Task: estimate the r2SCAN result for a single O vacancy in the near-interface region of an amorphous Al2O3/(-201)-oriented β-Ga2O3 structure (0.8 Å into the β-Ga2O3 from interface 2, at a site bonded to 3 Ga) (remark: one site in one model; a metastable level in HSE06; the same calculation in HSE06 missed its lab check).
Answer: (+1/0) CTL referenced to the VBM of β-Ga2O3 1.82 eV